Calculated properties

- Cd2Ga3P3Se2 (P21, monoclinic): r2SCAN+rVV10 average volume per atom 23.1 Å³/atom
- pyroxmangite (MnSiO3): r2SCAN+U formation energy per atom -2.71 eV atom⁻¹ [measured: MnSiO3 (rhodonite, P-1): formation enthalpy = -1321.6 kJ/mol (298.15 K)]
- CsNdCdTe3 (010) surface (Cmcm, orthorhombic): r2SCAN+rVV10 E_surf 0.27 J/m^2
- HfInGa2 (Cmcm, orthorhombic): r²SCAN average volume per atom 19.0 Å³/atom
- Y2ZnGeO6 (Fddd, orthorhombic): r²SCAN D_calc 5.53 g/cc, energy relative to the most stable decomposition products 63 meV/atom, atomization energy per atom 5.87 eV atom⁻¹
- Ni2ZrO4 (P4/mmm, tetragonal): r2SCAN+U theoretical direct gap E_g^dir 2.00 eV
- orthorhombic perovskite YCoO3: r2SCAN+U average volume per atom 10.2 Å³/atom
- TeO3 (100) surface (Fd-3m, cubic): r²SCAN (remark: may be polar) E_surf 0.96 J/m^2
- WSe3 (P21/m, monoclinic): r2SCAN+rVV10 formation energy per atom -0.25 eV atom⁻¹
- Cu2GeSb2S6 (001) surface (P-42m, tetragonal): r2SCAN+rVV10 E_surf 0.41 J/m^2
- Ce3EuErN5 (Cm, monoclinic): r²SCAN (remark: 4f moments left out; the magnetic order is undecided) max. atomic moment 6.48 Bohr magnetons, magnetization 0.62 T, unsigned degree of spin polarisation at E_F 79 %, FM stabilisation energy against the most favourable competing order 3 meV per magnetic atom
- NiPd5Se (P4/mmm, tetragonal): r²SCAN average volume per atom 15.6 Å³/atom
- NiFe2O4 (P4122): HSE06 theoretical direct gap E_g^dir 3.53 eV, D_calc 5.38 g/cc [measured: NiFe2O4 (spinel, Fd-3m): density = 5.37 g/cm³ (X-ray density)]
- Li6Ni3Fe5CrO15 (P-1, triclinic): HSE06 theoretical VBM–CBM gap 2.81 eV
- (O2)6Al12(F2)F46 (P-1): r2SCAN+rVV10 (remark: the magnetic order is undecided) max. atomic moment 0.31 Bohr magnetons, magnetization 0.03 T, FM stabilisation energy against the most favourable competing order 0.0 meV per magnetic atom
- HgMnS2 (Pna21, orthorhombic): r²SCAN bulk modulus B 59 GPa